Simulation summary

crystal  case  theory  vertical displacement of SiH$_3$ at 7.39 fs [Å]  vertical displacement of SiH$_3$ at 14.99 fs [Å]  vertical displacement of SiH$_3$ at 22.61 fs [Å]  vertical displacement of SiH$_3$ at 29.8 fs [Å]  vertical displacement of SiH$_3$ at 37.55 fs [Å]  vertical displacement of SiH$_3$ at 45.65 fs [Å]
H-capped Si(110) (one H per top Si) after extra H uptake of 9.6 per nm²  recoil ejection of SiH3 from the surface, single 8.292 eV recoil event, entire SiH$_3$ fragment knocked perpendicularly away from the surface, initially held by 1 Si–Si bond with its Si atom 2.44 Å lower than the highest atom, lateral cell area 1.25 nm², 0 K  r²SCAN molecular dynamics  0.53  1.04  1.54  2.00  2.50  3.01